Calculations on the reaction P-O + HBr → P-Br + H-O of one molecule with one P-O bond in phosphosilicate glass with one P to eight Si (modelled as Si32P4O74) (at one 1.54 Å bond picked as typical, with the attacked P bonded to 4 O, and the leaving O to 1 P and 1 Si at an angle of 157° to the bond, with the molecule beside it, before it reacts) with r2SCAN+rVV10 (remark: the glass is a bond-switching model) yield a Bader charge of the attacked P of 3.77 e, a Bader charge of the leaving O of -1.61 e, a Bader charge of the molecule's Br of -0.12 e and a Bader charge of the transferred H of 0.14 e.